Computed values

crystal	symmetry	system	theory	remark	result
trigonal Al3Pd2	P-3m1	free-standing (0001) nanofilm (thickness 2.06 nm), 20 atomic layers, Al termination top and bottom, bulk-truncated d_12(Al–Pd) = 1.02 Å	RPBE on rescaled r2SCAN geometries	this method missed its lab check on elements' work functions	work function 4.21 eV
Si monovacancy near the interface between HfO2 and Si(001)	-	1.6 Å into the Si from interface 2, the lower (001) face of Si against HfO2, at a site bonded to 4 Si	TASK	one site in one model; a nearby site is lower; a lower state of another sort isn't counted; the defect moves or rebonds away from this site; includes a wider rearrangement of the stack; not converged with the cell's size; a charge may be bound only by the small cell; the same calculation in HSE06 missed its lab check	effective correlation energy U_eff at charge state 0 -0.95 eV
hydroxylated anatase TiO2(001), with 4.7 terminal OH per nm²	-	C atom (in C4H13N2Si; bonded to 3 H and N; 4.1 Å above the adsorbate-free surface's top heavy atom; one of 3 alike) of the adsorbed product of the step O-H* + SiH(NMe2)3 → O-SiH(NMe2)2* + HNMe2, coverage 0.78 per nm²	r2SCAN ΔSCF on r2SCAN+rVV10 geometries	its lab check passed, but had no case like this; the real surface's full reconstruction is left out; the product may have lower forms	C 1s binding energy (referenced to the vacuum level of the adsorbate-free surface, calibrated to one measured line) 291.43 eV
Cu diffusion along the Σ3 (111)[1-10] symmetric tilt grain boundary in fcc Ir	-	-	RPBE	the same calculation in r2SCAN missed its lab check	activation enthalpy of diffusion in the [1-10] direction, including any defect formation enthalpy 3.25 eV; activation enthalpy of diffusion in the [11-2] direction, including any defect formation enthalpy 3.25 eV; minimum activation energy over directions, referenced to bulk diffusion -0.56 eV; E_a,gb(min) − E_a,bulk + ΔE_seg -0.76 eV
non-crystalline Al2O3 layer over a non-crystalline InGa3Zn2O8 underlayer	-	Al atom (bonded to 4 O at 1.74 to 1.81 Å; 2.2 Å from the defect's centre; 0.2 Å into the amorphous InGa3Zn2O8 from the interface) at an O vacancy (charge +2; 0.2 Å into the amorphous InGa3Zn2O8 from the interface) in a stack	DFT-HSE06	one small model of the interface; includes a wider rearrangement of the stack	IAO atomic charge of aluminum in the electronic ground state 1.29 e
m-HfO2(-111) fluorinated to 18.3 F per nm²	-	reaction Hf* + 4 F* + 4 Sn(acac)2(g) → Hf vacancy + Hf(acac)4(g) + 4 SnF(acac)(g) at a top Hf atom (originally bonded to 6 F; already out on the surface, 6.3 Å from its lattice site), for a reconstructed variant of the surface, lateral cell area 1.31 nm²	rev-vdW-DF2//r2SCAN+rVV10	r2SCAN+rVV10 missed its lab check on which materials etch; the surface has many rebuilt forms, and lower ones may exist; the surface is metastable, as it has a lower form	overall reaction energy per atom removed 1.32 eV
MgO	-	Li_Mg-V_Mg associate, in the energetically most favorable arrangement on its migration route	DFT-r2SCAN	the pair may not be bound; a rival form or path lies close; an unsure charge correction; not checked against measurements	defect relaxation volume in charge state -3 at E_F = E_VBM 6.5 Å³; ΔV_rel (q = -3, E_F = E_C) -22.9 Å³
cubic Al3GaP4	P-43m	point defect Cr_Al, chemically ordered alloy	DFT-HSE06	less sure for a partly filled d or f shell; this method missed its lab check	(+1/0) level relative to the valence band maximum 0.45 eV; (+1/0) level's depth below the conduction band minimum 1.86 eV; (0/−1) level relative to the valence band maximum 1.29 eV; (0/−1) level's depth below the conduction band minimum 1.02 eV
amorphous Ga-Zn-O with Ga:Zn = 1:2	-	O atom (bonded to 3 Zn at 1.84 to 1.87 Å), non-defective cell, melt-quench realization 3	r2SCAN with semicore states	such values missed their lab check; a learned potential made the glass	nuclear quadrupole coupling constant C_Q of ¹⁷O 4.89 MHz
splitting of CH3C(CH2)N* into CH3CN* and CH2* on the silicon-terminated (111) face of CoSi2 already carrying 2.7 adsorbed cobalt atoms per square nanometer	-	surface cell area 1.12 nm²	harmonic transition-state theory on r2SCAN+rVV10//rev-vdW-DF2	the same calculation in rev-vdW-DF2 missed its lab check on clean surfaces' barriers; may include the slab's own magnetism	log10 of the forward rate constant in s⁻¹ at 200 °C -3.1; log10 of the forward rate constant in s⁻¹ at 300 °C -0.1; log10 of the forward rate constant in s⁻¹ at 400 °C 1.9; common logarithm of the rate constant of the back reaction in s⁻¹ per site, at 300 °C and unit coverages 4.3
N-substituted Si3Ge (P-4m2, 1.56% of Ge atoms replaced, dopant density 1.9×10²⁰ cm⁻³)	-	ordered-alloy crystal, periodically repeated neutral dopant, fixed undoped r2SCAN cell, mirror-only (m) site, no spin–orbit coupling	DFT-r2SCAN	not checked against measurements; another form is close in energy, and other methods may prefer it	magnetic moment per impurity atom 1 μ_B; μ(N) 0.05 μ_B; local magnetic moment on the neighbors of N 0.23 μ_B
NH2NH adsorbed on Mo(110) already carrying 1.1 C6H6 adsorbates per square nanometre	-	surface cell area 1.75 nm²	optB88-vdW//rev-vdW-DF2	the same calculation in rev-vdW-DF2 missed its lab check on clean surfaces; the clean surface's cell may differ in width	adsorption energy difference from the bare surface (positive if weaker) 0.10 eV
AlN with dual cation substitution by In (12.5%) and Gd (12.5%) in the layered-hexagonal (h-BN-type) phase, layers held planar	-	zero pressure, one Al36In6Gd6N48 SQS	HSE06 on r2SCAN+rVV10 geometries	this method missed its lab check; 4f levels left out	calculated band-gap energy (counting any defect levels) 2.99 eV
ZrSiO4	I41/amd	interstitial Mg	DD-RSH-CAM	the carriers may be the host's own; a lower state may be missing; a further charge may be stable; this method missed its lab check	q_max (stable charge states) 2 e; lowest value of q among the stable charge states 0.00 e
non-crystalline In–Ga–Zn oxide with [In]:[Ga]:[Zn] = 5:1:6	-	O atom (bonded to 2 In and 1 Zn; to 3 In and 1 Zn without the defect; 2.76 Å from the defect) at an O vacancy with one H 3.2 Å away (charge -1; as H on metal; the missing O was bonded to 1 In, 1 Ga and 1 Zn; the metals nearest to the vacant site are In at 1.7 Å, In at 2.0 Å, In at 2.3 Å, Zn at 2.3 Å and Zn at 3.7 Å)	DFT-r2SCAN	such values missed their lab check; a learned potential made the glass; the structure isn't a minimum in HSE06; metals trap two of the electrons, and in HSE06 such forms are almost never as stable as charge +1	nuclear quadrupole coupling constant C_Q of ¹⁷O 4.46 MHz; EFG asymmetry parameter η 0.77
H-covered Ge(111) with one adatom bound to each topmost Ge	-	etch step (*Ge)2Ge(OH)2 + H2O(g) → (*Ge)Ge(OH)3 + *GeH (H2O breaking the Ge-Ge back bond; once the site has reacted with 1 H2O), 1.25 nm² surface cell	HSE06-D3(BJ)//r2SCAN+rVV10 with a ωB97M-V cluster correction	r2SCAN+rVV10 missed its lab check on barriers	reaction barrier measured from the adsorbed initial state 1.72 eV; transition-state energy relative to the separated reactants 1.27 eV; E_a,rev 1.14 eV